Within r²SCAN, C substituting for N (site 1 of 6) in Sc4InAlN6 (space group P3m1) (1 in 24) is found to have a cell length a of 3.164 angstrom, a lattice parameter c of 15.40 angstrom, an average nearest-neighbor distance at the 6-coordinate dopant site of 2.264 angstrom and a ΔV/V (per-atom volumes) of 0.515 %. Within GGA-PBEsol, a substitutional Au impurity at the Ni site (Au<sub>Ni</sub>) in NiB<sub>2</sub>VO<sub>6</sub> (space group R-3) (substitution level 1/4) (remark: not the ground state) is found to have a cell length a of 4.626 angstrom, a lattice parameter c of 14.35 angstrom, an average nearest-neighbor distance at the 6-coordinate dopant site of 2.254 angstrom and a ΔV/V (per-atom volumes) of 3.842 %. Within r²SCAN, the titanium niobium tantalum carbide Ti<sub>2</sub>Nb<sub>3</sub>Ta<sub>2</sub>C<sub>7</sub> (space group Cm) is found to have a cell length a of 13.67 angstrom, a b-axis lattice constant of 3.140 angstrom and a lattice parameter c of 7.679 angstrom. A substitutional La impurity at the Sc site (La<sub>Sc</sub>) (8-fold site) in intermetallic Sc<sub>3</sub>Pd<sub>4</sub>Ag (space group R-3m) (substitution level 1/12) was studied in r²SCAN, where its cell length a equals 4.657 angstrom, its lattice parameter c equals 22.58 angstrom, its average nearest-neighbor distance at the 8-coordinate dopant site equals 2.909 angstrom and its ΔV/V (per-atom volumes) equals 2.515 %. A substitutional Ga impurity at the Al site (Ga<sub>Al</sub>) in intermetallic Ag<sub>2</sub>Zn<sub>3</sub>Al<sub>2</sub> (space group C2/m) (substitution level 1/8) was studied in r²SCAN, where its cell length a equals 8.636 angstrom, its b-axis lattice constant equals 3.814 angstrom, its lattice parameter c equals 6.694 angstrom, its average nearest-neighbor distance at the 12-coordinate dopant site equals 2.860 angstrom and its ΔV/V (per-atom volumes) equals 0.171 %. A substitutional B impurity at the C site (B<sub>C</sub>) (next to 2 Hf and 4 Ta) in hafnium tantalum carbide HfTa<sub>4</sub>C<sub>5</sub> (space group I4/m) (substitution level 1/15) was studied in r²SCAN, where its cell length a equals 7.116 angstrom, its lattice parameter c equals 4.502 angstrom, its average nearest-neighbor distance at the 6-coordinate dopant site equals 2.259 angstrom and its ΔV/V (per-atom volumes) equals 0.577 %. Lu<sub>2</sub>GeSiO<sub>7</sub> (space group Cm) was studied in HSE, where its cell length a equals 6.824 angstrom, its b-axis lattice constant equals 8.964 angstrom and its lattice parameter c equals 4.845 angstrom. A substitutional Cl impurity at the S site (Cl<sub>S</sub>) (site 5 of 8) in ordered Cd<sub>0.75</sub>Zn<sub>0.25</sub>S (space group P3m1) (substitution level 1/24) was studied in r²SCAN, where its cell length a equals 4.090 angstrom, its lattice parameter c equals 26.82 angstrom, its average nearest-neighbor distance at the 4-coordinate dopant site equals 2.712 angstrom and its ΔV/V (per-atom volumes) equals 1.568 %.